* HfN$_{4}$VZr$_{2}$ (I4/mmm, tetragonal): PET-OMat-S (machine-learned potential) (remark: not the ground state; without LO-TO splitting) ω$_{max}$(Γ) 552 cm⁻¹
* FH$_{2}$K$_{3}$ (P-3m1, trigonal): r²SCAN a-axis lattice constant 3.904 angstrom, c 9.564 angstrom, crystallographic density D$_{x}$ 1.819 g cm⁻³, avg. NN distance r$_{NN}$ 2.745 angstrom, mean nearest-neighbour (NN) distance of potassium for a coordination number of 6 2.762 angstrom
* SiTaZr (I4/mmm, tetragonal), sheared by +1.5% between the [001] and [100] axes: SG4 density of electronic states g(E) within roughly 0.2 eV on either side of the Fermi level 0.499 states/eV per atom, E$_{strained}$ − E$_{unstrained}$ 1.106 meV per atom, shear stress τ 1.334 GPa
* Mg$_{3}$O$_{4}$V (P2/c, monoclinic), under biaxial strain of -3.6% in the (100) plane: evGW0@r2SCAN calculated band gap 3.8 eV